DFT results

According to HSE06, Ba2SrAu2Zn2As4 (C2/m) (remark: doubtful: it includes the strain energy of another functional's geometry) has a ΔE_mix vs. P-3m1 Ba3Au2Zn2As4 and P-3m1 Sr3Au2Zn2As4 of 4.734 meV per atom.